| Compound | Symmetry | Theory | TD-DFT optical penetration depth δp at λ = 30.4 nm [nm] | TD-DFT optical penetration depth δp at λ = 58.4 nm [nm] | TD-DFT reflectivity R at λ = 30.4 nm [%] | TD-DFT reflectivity R at λ = 58.4 nm [%] |
|---|---|---|---|---|---|---|
| AlS | P-3m1, No. 164 | r²SCAN | 468.7 | 28.4 | 0.17 | 5.4 |
| Re2IrB6 | Pmmn | r²SCAN | 28.8 | 5.4 | 1.16 | 39.3 |
| Ru7LiN | Amm2, No. 38 | r²SCAN | 19.4 | 4.3 | 0.98 | 26.1 |
| Ti8C3N2 | C2/m, No. 12 | r²SCAN | 10.2 | 9.6 | 1.42 | 11.7 |